Computed values

SevenNet-l3i5 (machine-learned potential) predicts that Ru2Al3 (I4/mmm) (-0.75% uniaxial strain along [100]) has a V/N of 13.8 Å³/atom.